Compound  Case  Functional  Result
gas-phase reaction AlMe2(OtBu) → AlMe(OtBu) + Me  -  PBE0-D3(BJ)  Al-C bond length to the leaving ligand in the reactant 1.953 Å; total Wiberg-Mayer bond order to the leaving ligand 0.80; relaxed stretching force constant of the bond being broken 229 N/m; total Bader charge of the departing ligand in the reactant complex -0.76 e; vertical bond dissociation energy, electronic energy only 384 kJ mol⁻¹
gas-phase reaction AlMe2(tBu) → AlMe2 + tBu  -  PBE0-D3(BJ)  Al-C bond length to the leaving ligand in the reactant 1.984 Å; total Wiberg-Mayer bond order to the leaving ligand 0.74; relaxed stretching force constant of the bond being broken 203 N/m; total Bader charge of the departing ligand in the reactant complex -0.76 e; vertical bond dissociation energy, electronic energy only 320 kJ mol⁻¹
gas-phase reaction AlCl2(dmp) → AlCl2 + dmp  dmp: 3-dimethylaminopropyl  PBE0-D3(BJ)  Al-C bond length to the leaving ligand in the reactant 1.965 Å; Al-N bond length to the leaving ligand in the reactant 2.034 Å; total Wiberg-Mayer bond order to the leaving ligand 1.14; total Bader charge of the departing ligand in the reactant complex -0.71 e; vertical bond dissociation energy, electronic energy only 520 kJ mol⁻¹
gas-phase reaction AlMe2(NMe2) → AlMe(NMe2) + Me  -  PBE0-D3(BJ)  Al-C bond length to the leaving ligand in the reactant 1.956 Å; total Wiberg-Mayer bond order to the leaving ligand 0.83; relaxed stretching force constant of the bond being broken 228 N/m; total Bader charge of the departing ligand in the reactant complex -0.76 e; vertical bond dissociation energy, electronic energy only 388 kJ mol⁻¹
the gas-phase reaction AlF3(C2H4) → AlF3 + C2H4  -  PBE0-D3(BJ)  Al-C bond length to the leaving ligand in the reactant 2.457 Å; total Wiberg-Mayer bond order to the leaving ligand 0.30; total Bader charge of the departing ligand in the reactant complex 0.06 e; vertical bond dissociation energy, electronic energy only 98 kJ mol⁻¹
gas-phase reaction AlMeCl2 → AlCl2 + Me  -  PBE0-D3(BJ)  Al-C bond length to the leaving ligand in the reactant 1.927 Å; total Wiberg-Mayer bond order to the leaving ligand 0.84; relaxed stretching force constant of the bond being broken 249 N/m; total Bader charge of the departing ligand in the reactant complex -0.70 e; vertical bond dissociation energy, electronic energy only 384 kJ mol⁻¹
the gas-phase reaction AlMe(NMe2)2 → Al(NMe2)2 + Me  -  PBE0-D3(BJ)  Al-C bond length to the leaving ligand in the reactant 1.952 Å; total Wiberg-Mayer bond order to the leaving ligand 0.84; relaxed stretching force constant of the bond being broken 232 N/m; total Bader charge of the departing ligand in the reactant complex -0.75 e; vertical bond dissociation energy, electronic energy only 393 kJ mol⁻¹